Calculations on MnInCr<sub>4</sub>S<sub>8</sub> in F-43m with r²SCAN yield a colour parameter L* of 60, a CIE a* of -1, a b* of -5 and a colour coordinate C* (CIELAB) of 5.